Computed values

Crystal; System; Functional; Remark; Integral adsorption energy per N atom relative to gaseous NH3 − 3/2 H2, negative if exothermic [eV]
Al-terminated Al3Ti(110) surface covered by a layer of N atoms; N areal density 10.0 atoms nm⁻²; BEEF-vdW on rescaled rev-vdW-DF2 geometries; "the same calculation in rev-vdW-DF2 missed its lab check on pure metals; the layer reconstructs the surface, and other reconstructions may be lower; metastable, as a structure with a displaced host atom lies over 1 eV lower"; -0.25
N/Ru(10-11) adlayer; N areal density 4.5 atoms nm⁻²; BEEF-vdW on rescaled rev-vdW-DF2 geometries; the same calculation in rev-vdW-DF2 missed its lab check on pure metals; 0.07